Simulation summary

r2SCAN predicts that Mn replacing Cu in TiCu$_3$ (P6$_3$/mmc, no. 194) (sublattice concentration 1/18) has a unit-cell edge length c of 4.203 Å, an average distance from the dopant site to its 12 nearest neighbors of 2.590 Å and a ΔV/V (per-atom volumes) of -0.585 %. PBEsol predicts that In$_6$NP$_3$As$_2$ (Cm, no. 8) has a formation energy from the elements of -0.08 eV per atom. SG4 gives KNa2GaH6 (Fm-3m) (remark: doubtful: the cell and its end members may not have kept one structure) a formation energy referenced to the Fm-3m phases of K$_3$GaH$_6$ and Na$_3$GaH$_6$ of 111.3 meV atom⁻¹. rVV10 predicts that a freestanding sheet of ZrTe$_3$ (P2$_1$/m, no. 11) (1L nanosheet) has a cleaving energy of 0.42 J m-2. r2SCAN predicts that the Hf$_4$Pd(110) surface (I4/mmm, no. 139) (6.8 Å thick) has a surface energy γ of 1.81 J m-2. vdW-DF3-opt2 predicts that the (10-11) surface of RuCu2Al6 (P-3m1) (9.9 Å film) (remark: doubtful: it includes the strain energy of another functional's geometry) has a surface energy γ of 1.68 J m-2. r2SCAN predicts that Rb replacing Cs in CsNO$_2$ (P3$_1$21, no. 152) (sublattice concentration 1/9) has a lattice parameter a of 5.906 Å, a unit-cell edge length c of 7.868 Å, an average distance from the dopant site to its 10 nearest neighbors of 3.213 Å and a ΔV/V (per-atom volumes) of -1.479 %. optB88-vdW predicts that Hf$_3$S$_2$SeTe$_3$ (P31m, no. 157) has a bulk modulus of 33 GPa. r2SCAN predicts that a neutral vacant Ba site (site 2 of 2) in BaBiO$_3$ (R3, no. 146) (30-site supercell, all Δμ = 0 relative to the elemental phases) (remark: doubtful: it includes the strain energy of another functional's geometry) has a defect formation energy of 7.16 eV. r2SCAN predicts that Na replacing Si in Mn5Si3-type Y$_5$Si$_3$ (x_Na = 16.7%) has an average DOS within approximately ±0.4 eV of the Fermi level of 0.745 states/eV per atom. r2SCAN predicts that the Ba$_2$Al(110) surface (C2/m, no. 12) (8.8 Å thick) (remark: doubtful: a label or description may not fit the structure that was computed) has a surface energy γ of 0.31 J m-2. MACE-MPA-0 (machine-learned potential) gives ordered Sn$_{1.5}$Si$_{1.5}$N$_4$ (Cc, no. 9) a formation energy from the elements of -0.41 eV per atom. EAM (force field) gives the AgAl$_7$(11-20) surface (R-3m, no. 166) (4.3 Å thick) a surface energy γ of 1.12 J m-2. PBEsol+U gives Au replacing Sc in 2H-ScCuO$_2$ (sublattice concentration 1/8) (remark: doubtful: the moment doesn't fit the electron count, so bands are partly filled on this k-mesh) a total spin moment per cell of 1.628 μ_B and a largest local magnetic moment (spin contribution) of 0.644 μ_B. r2SCAN gives N replacing O (1-fold site) in SrCaS$_2$O$_8$ (P-3m1, no. 164) (sublattice concentration 1/24) a total spin moment per cell of 1 μ_B and a largest local magnetic moment (spin contribution) of 0.508 μ_B. HSE06 gives S substituting for O (site 1 of 2) in Ca2ZrPbO6 (R3) (1 in 24) a ΔE$_{sub}$ of 3.47 eV. EV93 gives Tl substituting for In in chalcopyrite AgInS2 (I-42d) (1 in 8) a calculated largest eigenvalue gap in the neighborhood of the Fermi level of 0.792 eV and a calculated E$_{LUMO}$ − E$_{HOMO}$ of 0.792 eV. As measured, undoped AgInS2 (chalcopyrite, I-42d) has a band gap of 1.9 eV (direct, at unspecified low temperature, electroreflectance). r2SCAN+D3(BJ)-ATM gives a neutral vacant Zr site in Y$_2$ZrN$_3$ (I4/mmm, no. 139) (30-site supercell, all Δμ = 0 relative to the elemental phases) a defect formation energy of 3.86 eV. r2SCAN gives Ag$_2$Zn$_4$AlGaSe$_8$ (Amm2, no. 38) a mean atomic volume of 23.7 Å3/atom. r2SCAN predicts that Lu replacing Mo in AlB2-type MoB$_2$ (x_Lu = 25%) has an average DOS within approximately ±0.4 eV of the Fermi level of 0.380 states/eV per atom. PBEsol predicts that Y2C3N6 (C2/m) has a static dielectric constant κ of 11.2. HSE06 gives the (11-20) surface of Ti3WAl2C2 (P3m1) (4.5 Å film) a calculated energy band gap of 0.00 eV. PBEsol gives Sr$_5$N$_2$S$_2$ (C2/m, no. 12) a formation energy from the elements of -1.27 eV per atom. r2SCAN-L gives Pd replacing Au (8-fold site) in Zr$_4$NbAu$_3$ (P4/mmm, no. 123) (sublattice concentration 1/12) (remark: doubtful: it includes the strain energy of another functional's geometry) a ΔE$_{sub}$ of -0.16 eV. r2SCAN predicts that a neutral Al-on-Cu antisite (next to 8 Pt and 4 Ru) in RuPt4Cu2Al (P4/mmm) (32-atom cell, from the pure elements) has a defect formation energy of -1.98 eV. PBEsol+D3(BJ) gives Na$_6$TeSeH$_2$ (Fm-3m, no. 225) a polycrystalline P-wave velocity of 4.537 km s⁻¹, a shear sound speed (polycrystalline) of 2.805 km s⁻¹ and an elastic-constant Debye temperature T$_D$ of 349.6 K. r2SCAN predicts that a (100)-cut slab of IrNi$_4$ (~8 Å thick ({310} of the parent cubic lattice), outermost Ni replaced by Pt) (remark: doubtful) has a WF of 5.06 eV. MGGAC gives Ti replacing Zr in Zr$_2$MoB$_6$ (P6/mmm, no. 191) (sublattice concentration 1/12) an average DOS within approximately ±0.4 eV of the Fermi level of 0.343 states/eV per atom and a largest local magnetic moment (spin contribution) of 0.000 μ_B. r2SCAN+rVV10 gives Ag replacing Nb in rhombohedral KNbO$_3$ (sublattice concentration 1/7) a ΔE$_{sub}$ of 13.12 eV. PBEsol predicts that the AuInTe$_2$(001) surface (I-42m, no. 121) (6.9 Å thick) has an IP of 5.68 eV. HSE06 gives N replacing C in YScCS (R3m, no. 160) (sublattice concentration 1/13) a calculated largest eigenvalue gap in the neighborhood of the Fermi level of 0.377 eV and a calculated E$_{LUMO}$ − E$_{HOMO}$ of 0.000 eV. r2SCAN predicts that Cu replacing Pt in VPt$_2$Pd$_6$ (Fmmm, no. 69) (sublattice concentration 1/6) has a ΔE$_{sub}$ of -0.01 eV.